Compound	Symmetry	Method	Result
Ta$_{3}$W$_{2}$Mo$_{3}$	Pmmm, no. 47	DFT-r2SCAN	Drude plasma frequency 7.18 eV; square root of the mean-square Fermi velocity 8.45 ×10⁵ m/s; resistivity–mean free path product (ρλ) 8.61 ×10⁻¹⁶ Ω m²; minimum plasma frequency 6.95 eV; max. plasma freq. 7.40 eV; ρλ product along the best axis 8.12 ×10⁻¹⁶ Ω m²
Cu$_{7}$In$_{3}$	P$\bar{1}$, no. 2	DFT-r2SCAN	Drude plasma frequency 4.79 eV; square root of the mean-square Fermi velocity 7.47 ×10⁵ m/s; resistivity–mean free path product (ρλ) 17.2 ×10⁻¹⁶ Ω m²; minimum plasma frequency 4.29 eV; max. plasma freq. 5.17 eV; ρλ product along the best axis 15.3 ×10⁻¹⁶ Ω m²
Ba$_{4}$PtAu$_{2}$	C2/m, no. 12	DFT-r2SCAN	Drude plasma frequency 2.05 eV; square root of the mean-square Fermi velocity 3.83 ×10⁵ m/s; resistivity–mean free path product (ρλ) 46.9 ×10⁻¹⁶ Ω m²; minimum plasma frequency 1.84 eV; max. plasma freq. 2.15 eV; ρλ product along the best axis 41.2 ×10⁻¹⁶ Ω m²
BaPt$_{2}$InSn	P4/nmm, no. 129	DFT-r2SCAN	Drude plasma frequency 4.19 eV; square root of the mean-square Fermi velocity 6.37 ×10⁵ m/s; resistivity–mean free path product (ρλ) 18.7 ×10⁻¹⁶ Ω m²; minimum plasma frequency 2.33 eV; max. plasma freq. 4.86 eV; ρλ product along the best axis 14.1 ×10⁻¹⁶ Ω m²
Zr$_{5}$Ru$_{4}$Cu	P4/mmm, no. 123	DFT-r2SCAN	Drude plasma frequency 3.92 eV; square root of the mean-square Fermi velocity 5.06 ×10⁵ m/s; resistivity–mean free path product (ρλ) 17.8 ×10⁻¹⁶ Ω m²; minimum plasma frequency 2.90 eV; max. plasma freq. 4.34 eV; ρλ product along the best axis 14.6 ×10⁻¹⁶ Ω m²
ScVFe$_{4}$	F$\bar{4}$3m, no. 216	DFT-r2SCAN	Drude plasma frequency 3.81 eV; square root of the mean-square Fermi velocity 3.28 ×10⁵ m/s; resistivity–mean free path product (ρλ) 12.5 ×10⁻¹⁶ Ω m²; charge-current spin polarization P$_{j}$ 28 %
YAuSb	P3m1, no. 156	r²SCAN+rVV10	Drude plasma frequency 4.20 eV; square root of the mean-square Fermi velocity 6.08 ×10⁵ m/s; resistivity–mean free path product (ρλ) 18.1 ×10⁻¹⁶ Ω m²; minimum plasma frequency 4.03 eV; max. plasma freq. 4.53 eV; ρλ product along the best axis 14.2 ×10⁻¹⁶ Ω m²
Ca$_{5}$Pt$_{3}$	P6$_{3}$/mcm, no. 193	DFT-r2SCAN	Drude plasma frequency 2.70 eV; square root of the mean-square Fermi velocity 4.98 ×10⁵ m/s; resistivity–mean free path product (ρλ) 35.8 ×10⁻¹⁶ Ω m²; minimum plasma frequency 1.79 eV; max. plasma freq. 3.94 eV; ρλ product along the best axis 17.8 ×10⁻¹⁶ Ω m²
LaPdScSe$_{3}$	P2$_{1}$/m, no. 11	DFT-r2SCAN	Drude plasma frequency 0.38 eV; square root of the mean-square Fermi velocity 1.95 ×10⁵ m/s; resistivity–mean free path product (ρλ) 703 ×10⁻¹⁶ Ω m²; minimum plasma frequency 0.18 eV; max. plasma freq. 0.48 eV; ρλ product along the best axis 452 ×10⁻¹⁶ Ω m²
LaCo$_{2}$Al$_{10}$	Cmcm, no. 63	DFT-r2SCAN	Drude plasma frequency 2.71 eV; square root of the mean-square Fermi velocity 3.65 ×10⁵ m/s; resistivity–mean free path product (ρλ) 27.6 ×10⁻¹⁶ Ω m²; minimum plasma frequency 2.56 eV; max. plasma freq. 2.93 eV; ρλ product along the best axis 21.7 ×10⁻¹⁶ Ω m²
CaLaRhCu	Amm2	DFT-r2SCAN	Drude plasma frequency 3.58 eV; square root of the mean-square Fermi velocity 4.66 ×10⁵ m/s; resistivity–mean free path product (ρλ) 18.6 ×10⁻¹⁶ Ω m²; minimum plasma frequency 2.78 eV; max. plasma freq. 4.32 eV; ρλ product along the best axis 14.0 ×10⁻¹⁶ Ω m²
CaLaAuSn	F$\bar{4}$3m, no. 216	DFT-r2SCAN	Drude plasma frequency 1.23 eV; square root of the mean-square Fermi velocity 3.50 ×10⁵ m/s; resistivity–mean free path product (ρλ) 123 ×10⁻¹⁶ Ω m²